CuBe₃GaO₅ (space group R3m, No. 160); r2SCAN meta-GGA; electronic permittivity 4.27; lowest optical vibration at Γ 97 cm⁻¹; highest vibration at Γ, with the longitudinal shift 1060 cm⁻¹; mean frequency of the polar vibrations 441 cm⁻¹
ordered Zr₀.₇₅Ti₀.₂₅O₂ (space group I4̄2m, No. 121); HSE06 hybrid DFT; electronic permittivity 4.79; lowest optical vibration at Γ 102 cm⁻¹; highest vibration at Γ, with the longitudinal shift 820 cm⁻¹
lanthanum scandate (space group P4₂mc, No. 105); r2SCAN meta-GGA; electronic permittivity 4.68; lowest optical vibration at Γ -82 cm⁻¹; highest vibration at Γ, with the longitudinal shift 695 cm⁻¹
In₃AsSe₃ (space group Cm, No. 8); r2SCAN meta-GGA; electronic permittivity 7.97
Mn₄Ti₃Ge₅O₂₀ (space group P1̄, No. 2); HSE06, on the structure from r2SCAN+U; electronic permittivity 3.98
Ag₂HgSiTe₂Se₂ (space group C2, No. 5); r2SCAN meta-GGA; electronic permittivity 9.89
YRuO₄ (space group P2₁/c, No. 14); HSE06, on the structure from r2SCAN; electronic permittivity 7.10
ordered Ga₀.₆Al₀.₄As (space group C2, No. 5); HSEsol; electronic permittivity 9.65; lowest optical vibration at Γ 96 cm⁻¹; highest vibration at Γ, with the longitudinal shift 383 cm⁻¹